{"compound": "Si2H6 adsorbed on Co/Si-terminated CoSi(100) precovered with 13.7 Si per nm²", "system": "1.17 nm² cell", "method": "rev-vdW-DF2", "intramolecular Si–H bond length of the adsorbed species [Å]": 1.50, "Si–Si bond length in the adsorbate [Å]": 2.35}